Calculations on CoPt5 [P4/mmm] with EAM (force field) yield a Hill shear modulus of 67.93 GPa, an E_Hill of 188.0 GPa, an elastic constant C11 of 381.6 GPa, an elastic constant C12 of 210.1 GPa, an elastic constant C13 of 236.7 GPa and an elastic constant C33 of 300.5 GPa.